Ru2PtNi (010) [C2/m, no. 12], 8.1 Å thin film
functional: DFT (PBEsol)
density of states within about 0.2 eV of the Fermi energy: 1.745 states/eV per atom

Si5C [I-4m2, no. 119], neutral interstitial copper atom, 30-site supercell, μ_Si at the Si-rich limit
functional: DFT (PBEsol)
ΔEf: 0.63 eV

SnHgSeTe [R3m, no. 160], freestanding sheet, 1 monolayer
functional: PBE+D3(BJ)
average nearest-neighbor distance: 2.785 Å
distance between the outermost atomic planes: 5.091 Å
lattice parameter a: 4.416 Å

PdCo2 (10-10) [P63/mmc, no. 194], 7.2 Å thin film
functional: PET-OMat-S (machine-learned potential)
surface formation energy: 1.91 J m⁻²